crystal, space group, functional, "E_mix (ref. CuCNS and AgCNS, both R3m) [meV atom⁻¹]"
Cu₂AgC₃N₃S₃, "Cm, #8", r²SCAN-L, 2.765